Calculated properties

Crystal	System	Theory	Remark	Lowest principal elastic dipole moment at charge -2 and E_F = E_v (positive sign: defect expands the lattice) [eV]	Middle of the three eigenvalues of the elastic dipole P, charge state q = -2, Fermi level pinned at the VBM, P > 0 for expansion [eV]	P_max(q = -2, E_F = E_VBM), largest eigenvalue of the elastic dipole tensor (positive = expansion) [eV]
monoclinic hafnium oxide	silicon on the hafnium site paired with titanium on the hafnium site, most stable geometry for each charge state	HSE06	the spin is unsure; not checked against measurements	-4.4	0.5	9.6